According to DFT-HSE06, rhombohedral Al7As2Sb5 (space group R3m) has a computed band gap of 1.06 eV. At the GW (G₀W₀@r²SCAN) level, monoclinic BaCaAg2AsP (space group C2/m) shows a computed band gap of 0.39 eV. At the DFT-HSE06 level, trigonal Ge3S2Se4 (space group P-3m1) (remark: doubtful) shows a computed band gap of 0.35 eV. According to WC, La3GaC (space group Pm-3m) (on the lattice of Gd3GaC) has a computed band gap of 0.00 eV.